Computed values

r2SCAN on HSE06 geometries run on α-quartz SiO2, copper in an interstitial position, charge +2, spin 1/2, about C1 symmetry, nucleus: O with 2 Si at 1.68 to 1.69 Å and 1 Cu at 1.89 Å, 1.89 Å from the atom with the most spin, mean of 2 alike finished: quadrupole coupling eQVzz/h of ¹⁷O = 5.39 MHz, net spin on the atom (in its Voronoi cell) = 0.069 electrons
r2SCAN+rVV10 run on Si(100)-(2×1) bearing one H and one OH per dimer, with the OH groups lined up along one side of the row, etch step (*Si)2(*SiH)Si(OH) + HBr(g) → (*Si)2SiBr(OH) + *SiH2 (HBr breaking the Si-Si dimer bond), in-plane supercell area: 1.18 nm2 (remark: this method missed its lab check on barriers) finished: activation barrier (from the adsorbed state) = 1.00 eV, transition-state energy (relative to the separated reactants) = 0.49 eV, reverse barrier = 1.53 eV
r2SCAN-D4//ωB97X-D3(BJ) run on gaseous MoH(CO)⁻, quintet, anion of: carbonylhydridomolybdenum (remark: the singlet is spin-contaminated, so the true gap may differ much; a ground state's spin is unsure) finished: electronic energy of the singlet relative to the quintet = 0.32 eV
ωB97M-V//ωB97X-D3(BJ) run on gas-phase reaction RuI(CO)2⁻ → Ru(CO)2 + I⁻ (remark: not checked against measurements; unsure, as CCSD(T) disagrees) finished: dissociation energy at 0 K = 2.49 eV
r2SCAN run on amorphous In-Zn oxide (In:Zn = 5:1), In atom (bonded to 5 O; to 4 O without the defect; 3.42 Å from the defect) at an O vacancy (charge +2; the missing O was bonded to 4 In; nearest metals In at 2.1 Å, In at 2.2 Å, In at 2.3 Å, In at 2.3 Å and In at 3.4 Å) (remark: such values missed their lab check, which had only other elements; a learned potential made the glass; includes a lasting rearrangement of the glass; the sign means little, as η is near 1) finished: quadrupole coupling C_Q of ¹¹⁵In = 281 MHz, field-gradient asymmetry η = 1
HSE06 run on (H2)_i in amorphous In–Ga–Zn–O (In:Ga:Zn = 2:1:2) (remark: a learned potential made the glass; not checked against measurements) finished: standard deviation over sites beside voids of the lowest single-hop barrier (charge 0, from H2 to one H on metal and a hydroxyl) = 0.05 eV, standard deviation over sites beside voids of the lowest single-hop barrier (charge 0, H2 moves to another place) = 0.28 eV
HSE06 on r2SCAN geometries run on InAs (F-43m) with 6.25% of the As atoms replaced by S (1.1×10²¹ cm⁻³), neutral dopant repeated periodically, cell clamped at the dopant-free r2SCAN+rVV10 lattice, SO coupling ignored (remark: this method missed its lab check) finished: rise of the absorption edge (undoped host with as many electrons in rigid bands) = 1.615 eV, optical effective mass (undoped host with as many electrons in rigid bands) = 0.248 m_e, unscreened plasma energy (undoped host with as many electrons in rigid bands) = 2.48 eV
ωB97X-D3(BJ) run on activated complex in the gas-phase reaction between H2O and Si(NH2)4 yielding NH3 and Si(OH)(NH2)3, singlet path; second reactant: a molecular model of an amino group; surface modeled: silicon nitride finished: H-O distance (breaking bond) = 1.28 Å, H-O Mayer bond order (breaking bond) = 0.42, Si-N distance (breaking bond) = 1.87 Å, Si-N Mayer bond order (breaking bond) = 0.82, H-N distance (forming bond) = 1.21 Å, H-N Mayer bond order (forming bond) = 0.54
LAK on r2SCAN geometries run on amorphous multicomponent oxide with In, Ga and Zn cations in a mole ratio of 2:1:1, Zn atom (bonded to 4 O; to 5 O without the defect; 3.50 Å from the defect) at an O vacancy holding one H (charge -1; as H on metal; the missing O was bonded to 2 In and 1 Ga; nearest metals In at 1.9 Å, Ga at 2.1 Å, In at 2.3 Å, Zn at 2.7 Å and Zn at 3.2 Å) (remark: such values missed their lab check; a learned potential made the glass; it may ionize in a larger cell; metals trap two of the electrons, and in HSE06 such forms are almost never as stable as charge +1) finished: quadrupole coupling C_Q of ⁶⁷Zn = 38.5 MHz
LAK on r2SCAN geometries run on InGaZnO4 in the amorphous phase, O atom (neighbours Ga at 1.85 Å (which has 4 O), Zn at 1.95 Å (4 O), Zn at 2.09 Å (4 O); H at 1.96 Å; 1.96 Å from the defect) at interstitial H (charge 0; as H on metal; nearest metals Zn at 1.7 Å, Ga at 2.4 Å, In at 2.7 Å, Zn at 2.8 Å and Ga at 2.9 Å) (remark: a learned potential made the glass; the structure isn't a minimum in HSE06; this form is never the stable one in HSE06) finished: net s spin on the atom (in its PAW sphere) = 0.008 electrons, net p spin on the atom (in its PAW sphere) = 0.134 electrons
ωB97M-V//ωB97X-D3(BJ) run on gas-phase dissociative ionization e⁻ + Fe(CO)3(SMe2) → Fe(CO)3 + Me2S⁺ + 2 e⁻ (remark: not checked against measurements; a ground state's spin is unsure) finished: thermochemical threshold energy at 0 K = 9.77 eV
rev-vdW-DF2 run on Mn-doped Mo(110) (one substitutional dopant, site 2.1 Å below the surface) (remark: this method missed its lab check on pure metals) finished: substitution energy (Mn taken from a free Mn atom, Mo returned to solid Mo) = -3.45 eV, segregation energy (from the like site 4.4 Å deep, negative if this site is favored) = -0.06 eV
rev-vdW-DF2 run on S-site Hf in free-standing 2H-WS2 single layer finished: most stable charge with Fermi level in mid gap = 0.00 e
HSE06 on r2SCAN+rVV10 geometries run on antipolar orthorhombic (Pbca) ZrO2 with Sr on 3.12% of the cation sites and compensating vacancies on 1.56% of the O sites, clamped to the polar phase's (111) plane at -1% biaxial strain, in its own lowest orientation, one quasi-random Zr31SrO63 cell (remark: not checked against measurements) finished: energy relative to the polar Pca21 film = -11.6 meV per formula unit
scalar-relativistic MP2 run on tin–osmium neutral-atom pair in isolation, collision: head-on, energy: CM frame, electronic state: lowest found (remark: not checked against measurements; lacks spin-orbit coupling, which matters here) finished: distance of closest approach (at 1 eV) = 1.945 Å, distance of closest approach (at 3 eV) = 1.878 Å, distance of closest approach (at 10 eV) = 1.730 Å, distance of closest approach (at 30 eV) = 1.517 Å, distance of closest approach (at 100 eV) = 1.246 Å
scalar-relativistic ωB97M-V run on an isolated pair of neutral B and Ta atoms, lowest electronic state found, spin-unrestricted (remark: unlike r2SCAN's) finished: net number of unpaired spins (0.25 Å apart) = 2, net number of unpaired spins (0.3 Å apart) = 2, net number of unpaired spins (0.35 Å apart) = 2, net number of unpaired spins (0.7 Å apart) = 2, net number of unpaired spins (0.8 Å apart) = 2, net number of unpaired spins (1.3 Å apart) = 0.00